* amorphous SiO2 with a surface OH density of 4.1 nm⁻², Ru atom (in a molecule with no bond to the surface; bonded to 10 C) of intact adsorbed RuCp2, θ = 0.69 nm⁻²: r2SCAN ΔSCF on r2SCAN+rVV10 geometries (remark: its lab check passed, but had no case like this; one small patch, and a learned potential made the glass; the surface is metastable, as it has a lower form; its calibration, in a metal, may not carry over; less sure for a transition metal in a compound) Ru 3d5/2 XPS peak position on a binding-energy scale zeroed at the adsorbate-free surface's vacuum level and calibrated with one measured line 286.03 eV